- K$_{2}$P$_{2}$Pt (space group Cmcm, No. 63): AM05 cell volume per atom 26 Å3/atom
- CoSi$_{2}$Zr (space group R$\bar{3}$m, No. 166): HSE06 K$_{0}$ 179 GPa